Calculated properties

r²SCAN0 predicts that Cs2NiPdCoS4 (C2/m) has a net spin moment of 0.11 μ_B/atom.
LDA gives CoPdAu2In (P3m1) (remark: not the ground state) a near-Fermi-level density of states (DOS, window half-width ≈ 0.2 eV) of 1.402 states/eV per atom, a spin polarisation near the Fermi level of -74.40 % and a largest atomic spin magnetic moment of 1.788 μB.
rVV10 gives Y2H2SeS3 (Pm) a conduction-band effective mass of 1.05 m0.
SevenNet-0 (machine-learned potential) predicts that Sc2InAlN4 (Cmmm) (-2% equibiaxial strain in (100)) has an atomic volume of 10.8 Å³/atom.